| Crystal | Space group | Case | Theory | Remark | Result |
|---|---|---|---|---|---|
| wurtzite AlN | - | W substitutional on Al, charge +2, spin 1/2, about Cs symmetry, nucleus: W with 4 N at 1.90 to 1.96 Å, part of the defect and with the most spin | r2SCAN on HSE06 geometries | - | spin-up minus spin-down electron count in the atom's Voronoi cell 0.693 electrons |
| HfO2 | Pca21 | Y on Hf's site, charge 0, spin 1/2, about C1 symmetry, nucleus: Hf with 7 O at 2.02 to 2.22 Å, 2.2 Å from the atom with the most spin | HSE06 | a lower, rearranged state exists; the defect's images may have set the spin's place; the electron may be partly the host's own | spin-up minus spin-down electron count in the atom's Voronoi cell -0.019 electrons; s-projected spin magnetization within the atom's PAW sphere -0.001 electrons; PAW-sphere p spin population of the atom -0.001 electrons; d-projected spin magnetization within the atom's PAW sphere -0.018 electrons |
| baddeleyite (ZrO2) | - | complex of a Ta substitutional on Zr and a Ga substitutional on Zr, charge -1, spin 1/2, about C1 symmetry, nucleus: Zr with 7 O at 2.04 to 2.28 Å, 3.42 Å from the atom with the most spin | DD-PBE0 on HSE06 geometries | - | spin-up minus spin-down electron count in the atom's Voronoi cell 0.007 electrons |
| hexagonal La2O3 | P-3m1 | N on O's site next to interstitial H, charge -1, spin 1/2, on the O site with 6 La at a mean 2.73 Å, about C3v symmetry, nucleus: La with 7 O at 2.33 to 2.75 Å, 5.87 Å from the atom with the most spin, mean of 3 alike | DD-PBE0 on HSE06 geometries | this charge is never the stable one | spin-up minus spin-down electron count in the atom's Voronoi cell 0.004 electrons |
| HfZrO4 | Pc | Al on Hf's site next to Ta on Hf's site, polar orthorhombic phase, Hf and Zr in alternate (001) planes, charge +1, spin 1/2, about C1 symmetry, nucleus: Hf with 7 O at 2.05 to 2.27 Å, 3.72 Å from the atom with the most spin | HSE06 | - | spin-up minus spin-down electron count in the atom's Voronoi cell -0.001 electrons; d-projected spin magnetization within the atom's PAW sphere -0.001 electrons |
| 3C-SiC | F-43m, No. 216 | vanadium substitutional on Si, 3C polytype, charge 0, spin 1/2, about D2d symmetry, nucleus: C with 4 Si at 1.88 to 1.89 Å, 4.76 Å from the atom with the most spin, mean of 8 alike | r2SCAN on HSE06 geometries | - | spin-up minus spin-down electron count in the atom's Voronoi cell 0.001 electrons |
| zinc blende GaP | - | complex of a vacant Ga site and an O substitutional on P, charge -1, spin 1/2, about C1 symmetry, nucleus: Ga with 4 P at 2.34 to 2.38 Å, 2.34 Å from the atom with the most spin | PBEsol on HSE06 geometries | - | spin-up minus spin-down electron count in the atom's Voronoi cell 0.008 electrons |
| zinc blende Si0.5Ge0.5 | - | complex of the H interstitial and a Ga substitutional on Si, an ordered alloy, charge -1, spin 1/2, about Cs symmetry, nucleus: Ge with 4 Si at 2.39 to 2.40 Å, 5.81 Å from the atom with the most spin | r2SCAN on HSE06 geometries | this charge is never the stable one; probably depends on the cell's size | spin-up minus spin-down electron count in the atom's Voronoi cell 0.009 electrons |